* Fm-3m NdSb(100) on Im-3m W(100): r²SCAN+rVV10 work of separation 3.59 J/m², shortest distance across 2.89 Å, contact potential -0.508 eV
* Ccce AuSn4(001) on P21/c As2Se3(010): r²SCAN+rVV10 with HSE06 band edges (remark: this method failed a lab check: a barrier's change between two metals on one substrate) electron barrier 0.859 eV, hole barrier 1.11 eV